First-principles data

Crystal	Symmetry	Method	Separation of the two highest valence bands in the VBM spin channel [eV]
orthorhombic Bi1 Ga2 Ir1 O8	Cmmm	DFT (r2SCAN)	0.22